| Compound | Case | Theory | Remark | Size of the quadrupole coupling C_Q of ¹⁷O (mean over the 4 sites where it's bonded to 2 In and 2 Ga) [MHz] | Size of the quadrupole coupling C_Q of ¹⁷O (mean over the 3 sites where it's bonded to 3 In and 1 Ga) [MHz] | Size of the quadrupole coupling C_Q of ¹⁷O (mean over the 4 sites where it's bonded to 4 In) [MHz] | Size of the quadrupole coupling C_Q of ¹⁷O (mean over the 3 sites where it's bonded to 1 In and 2 Ga) [MHz] |
|---|---|---|---|---|---|---|---|
| a-In-Ga-O (cation ratio In:Ga = 1:1) | O atom (of those within 4 Å) whose 1s level changes most at an O vacancy holding one H (charge +1) | LAK on r2SCAN geometries | such values missed their lab check; a learned potential made the glass; some sites aren't minima in HSE06; some sites include a lasting rearrangement of the glass | 2.51 | 2.45 | 2.10 | 4.15 |